Simulation summary

formula	symmetry	case	theory	relative coherence contribution to the lattice thermal conductivity at 300 K (BTE, machine-learned potential) [%]	four-phonon scattering rate normalized to the total rate for heat-carrying phonons at 300 K (BTE with MLP force constants) [%]	phonon mean free path at which the normalized cumulative κL reaches 0.5 (BTE with an MLFF, T = 300 K) [nm]	MLIP lattice thermal conductivity in the a direction at 300 K from the phonon BTE [W/mK]	lattice thermal conductivity κb at 300 K from BTE calculations with an ML potential [W/mK]	c-axis κ_lat at 300 K from Boltzmann transport with a machine-learned force field [W/mK]
KInSb4	Pnma	temperature: 300	Boltzmann equation in PET-MAD, on a structure that the potential relaxed and DFT didn't	7.00	13.0	15.1	0.59	2.17	0.50
MgNiMnO4	Imma	temperature: 300	Boltzmann equation in PET-OMat, on a structure that the potential relaxed and DFT didn't	3.65	4.5	32.6	14.52	9.35	9.68
AgP4N7	C2/c	temperature: 300	Boltzmann equation in PET-MAD, on a structure that the potential relaxed and DFT didn't	7.27	9.3	9.2	4.30	5.64	13.14
EuTa2WS6	R32	temperature: 300	Boltzmann equation in PET-OMat, on a structure that the potential relaxed and DFT didn't	0.65	8.8	60.0	11.92	11.92	3.85
Cs4Mg3Br4Cl6	Cmce	temperature: 300	Boltzmann equation in PET-MAD, on a structure that the potential relaxed and DFT didn't	46.00	16.3	5.5	0.36	0.26	0.41
KCuTe4	P2_12_12_1	temperature: 300	Boltzmann equation in PET-MAD, on a structure that the potential relaxed and DFT didn't	30.12	12.3	7.1	0.60	0.26	0.22
Ge3As2	C2/m	temperature: 300	Boltzmann equation in PET-MAD, on a structure that the potential relaxed and DFT didn't	0.45	9.8	92.4	8.39	25.53	12.15
BiCuTeSe	Pnma	temperature: 300	Boltzmann equation in PET-MAD, on a structure that the potential relaxed and DFT didn't	5.40	12.3	44.2	1.48	1.96	0.80